Calculated properties

According to r²SCAN, a substitutionally disordered alloy of ZrCo0.75Fe0.25Si in Pnma has a mixing enthalpy of 19.4 meV/atom, a mixing enthalpy interaction parameter of 0.310 eV per shared site, a net spin magnetic moment per atom of 0.25 μ_B/atom, a D_calc of 6.60 g cm⁻³ and a (V − V_Vegard)/V_Vegard of -0.5 %. According to r2SCAN with HSE06 band edges, N_i in LiN3Si2 in Cmc21 (in the growth environment that most promotes this defect) has a formation energy at the VBM for charge state +3 of 3.27 eV, a formation energy at the VBM for charge state +2 of 2.54 eV, a formation energy at the VBM for charge state +1 of 3.46 eV, a formation energy at the VBM for charge state 0 of 6.14 eV, a formation energy at the VBM for charge state -1 of 8.99 eV and a formation energy at the VBM for charge state -2 of 12.95 eV. At the r²SCAN level, the (100) surface plane of Be5Pd in F-43m (top layer a half-occupied layer of Be, then 2 Be) shows a displacement of surface beryllium atoms away from the middle of the slab of -0.44 angstrom. At the r²SCAN level, the (10-10) surface plane of hexagonal barium vanadium sulfide in P63/mmc (top layer BaS, then 2 S) shows a work function Φ of 4.01 eV. According to r2SCAN+rVV10 with HSE06 band edges, V_Ag in AgAs3K2Se6 in P21/c (remark: further charges may be stable) has a no-phonon line energy for electron trapping by the defect in charge state 0 of 1.62 eV, a Franck-Condon shift dFC for capture of an electron by a center of charge 0 of 0.54 eV, a mean energy of the phonons coupled to electron capture by a center of charge 0 of 15 meV, a lower bound on the Huang–Rhys factor S for electron capture in charge state 0 of 35.3, a classical barrier for nonradiative electron capture in the 0 charge state of 0.54 eV and an emission peak energy for radiative electron capture in charge state 0 of 1.08 eV. At the r²SCAN level, the (10-10) surface plane of molybdenum dinitride in P63/mmc (top layer Mo, then 4 N) shows a displacement of surface molybdenum atoms away from the middle of the slab of -0.12 angstrom. According to r2SCAN on a learned potential's paths, interstitial vanadium diffusion in A15 NiV3 (path: the easiest) has a migration energy ΔEm of 0.12 eV. At the r2SCAN with HSE06 band edges level, F_O in F2O3Sr2Ti in P4/nmm (Wyckoff 4f, x = 0.75, y = 0.25, z = 0.29, most favourable chemical potentials for this defect) (remark: further charges may be stable) shows a defect formation enthalpy with the Fermi energy at midgap of -0.74 eV. At the HSE06 level, O vacancy in HfSnSi2O7 in C2 (site 4c at 0.14 0.19 0.26) shows a transition level ε(0/2+) measured from the VBM of 1.90 eV, a transition level ε(0/2+) measured down from the CBM of 2.27 eV, a transition level ε(1-/0) measured from the VBM of 2.64 eV, a transition level ε(1-/0) measured down from the CBM of 1.52 eV, a transition level ε(2-/1-) measured from the VBM of 3.87 eV and a transition level ε(2-/1-) measured down from the CBM of 0.30 eV. According to r²SCAN, the (100) surface plane of Al2EuGe in Pnma (top layer Al, then Al) has a work function Φ of 3.75 eV. According to r²SCAN, V_Cu⁰ in L21 Cu2InLa (Cu-rich chemical potentials) has a ΔEf without atomic relaxation of 0.10 eV and a change in total magnetization of 0.0 μ_B. According to r²SCAN, the (01-12) surface plane of Ba2O6SrTe in R-3 (top layer O, then 2 Ba, from the bulk band edges) has a conduction band minimum below the vacuum level of 0.22 eV.